At the r²SCAN level, PtMnPb2O6 (space group R-3, No. 148) shows a magnetic moment of 0.30 μB/atom.

At the LDA level, FeNi3S4 (space group P-43m) (+1% biaxial strain in the (001) plane) shows a magnetic moment of 0.07 μB/atom.